LiCo2Se4 (P-3m1) by PBE → D_calc 6.04 g/cc, signed distance to the hull of all other phases (positive above) 27 meV atom⁻¹, cohesive energy 3.64 eV per atom, Fermi-level density of states 0.46 per eV per atom
CaRh2B2N (I4/mmm) by isotropic Eliashberg theory in PBEsol → superconducting transition temperature from isotropic Eliashberg theory 0.2 K
K3Pd4Au11 (P6/mmm) by r2SCAN → formation energy -0.22 eV per atom
RbKAsP2 (Fmmm) by r²SCAN+rVV10 with independent particles and HSE06's gap → ion-clamped dielectric constant within the independent-particle approximation (IPA) 6.63, variation of the optical absorption onset with polarisation 0.51 eV, absorption coefficient at 589 nm 11.43 per μm
Ca(OH)I (P3m1) by r²SCAN+rVV10 → D_calc 4.00 g/cc, cohesive energy 4.19 eV per atom
arsenic trioxide (As2O3) (Pc) by a fit to the RPA's screening (on r²SCAN's bands) → range-separation parameter μ 1.28 Å⁻¹
Sc2Au (Pnma) by r2SCAN → net magnetic moment μ 0.00 μB/atom
Mn3GaH (P4mm) by r2SCAN → average volume per atom 11.2 Å³/atom
LiSnAsTe (Pca2_1), start: r²SCAN by G0W0 from r²SCAN → minimum direct band gap Eg (G0W0 on r2SCAN) 1.84 eV, G₀W₀/r²SCAN gap difference Eg(direct) − Eg(fundamental) 0.00 eV
Pd3Bi2S2 (C2/m) by r2SCAN → average volume per atom 21.3 Å³/atom
Lu3Be2Si3H (P-62m) by a learned potential, which relaxed it where DFT didn't → MLIP-relaxed volume 16.28 Å³/atom, E_form (relaxed and evaluated with an ML potential) -0.526 eV per atom, energy relative to competing phases after MLIP-only relaxation 146 meV atom⁻¹
Pb2Ru(CN)6 (P-3) by r²SCAN+rVV10 (remark: without LO-TO splitting) → top zone-centre optical mode 2179 cm⁻¹
CsSb3O4Br2 (Amm2) by r2SCAN → calculated Eg^dir 2.70 eV
NaAsTe2 (R-3m), temperature: 300, carriers: holes, doping: 19 by r²SCAN's bands with HSE06's correction to the gap (with spin-orbit coupling) → calculated Eg (with SOC) 1.16 eV
Re2N (P63/mmc) by r2SCAN → room-temperature resistivity 22.0 micro-ohm cm
CdHSCl (Pmn2_1) by r2SCAN → formation energy -0.80 eV per atom
chromium(III) selenide (Cr2Se3) (P6_3/mcm) by r²SCAN+rVV10 → D_calc 5.95 g/cc, signed distance to the hull of all other phases (positive above) 67 meV atom⁻¹, cohesive energy 3.89 eV per atom, Fermi-level density of states 0.13 per eV per atom [measured: Cr2Se3 (M (monoclinic, I2/m), C2/m): density 5.8 g/cm³; Cr2Se3 (phase not stated): cohesive energy 3.47 eV per atom (heats of formation)]
Cs3AlP2 (Ibam) by r²SCAN+rVV10 → net magnetic moment μ 0.00 μB/atom
Cs2SiP2 (Ibam) by r²SCAN+rVV10 → static relative permittivity 9.2
CsHS2O7 (P-1) by r2SCAN → average volume per atom 16.1 Å³/atom
yttrium platinum bismuthide (YPtBi) (F-43m) by rev-vdW-DF2 → net magnetic moment μ 0.00 μB/atom
MgRhSn (F-43m) by a learned potential, at 300 K with vibrations, on a structure that the potential relaxed and DFT didn't → volume at 300 K from a machine-learned potential including vibrational effects 19.89 Å³/atom
PdSi3P4 (P-43m) by r²SCAN+rVV10 → net magnetic moment μ 0.00 μB/atom
KSbCl2F2 (P2_1/m) by r2SCAN → net magnetic moment μ 0.00 μB/atom
ScCuBe4 (P6/mmm) by r2SCAN → calculated band-gap energy 0.00 eV
K2TlAs5S9 (P1) by r²SCAN+rVV10 → formation energy -0.46 eV per atom
LiMgAuIn (F-43m), wavelength: 633, thickness: 10 by PBEsol → reflectance contrast between polarisations at 633 nm 0 points
chromium vanadate (CrVO4) (Cmmm) by r²SCAN+U → D_calc 4.78 g/cc, signed distance to the hull of all other phases (positive above) 83 meV atom⁻¹, Fermi-level density of states 0.27 per eV per atom
RbZnP (P6_3/mmc) by HSE06 → calculated Eg^dir 1.42 eV
NaTlSe2 (I4_1/amd) by r2SCAN (remark: without LO-TO splitting) → top zone-centre optical mode 208 cm⁻¹
CsInH4 (I4_1/amd) by HSE06 → calculated Eg^dir 5.13 eV
LuBi3O6 (R3) by r²SCAN+D4 → formation energy -1.91 eV per atom